According to DFT-HSE06, a (001) slab of TiBa2O4 in No. 139 (13.5 Å film) has an electron affinity of 0.98 eV. At the DFT-PBEsol level, a neutral Cu interstitial in SnGe4SiN8 in Pm (28-atom cell, from the pure elements) shows an E_f of 2.24 eV.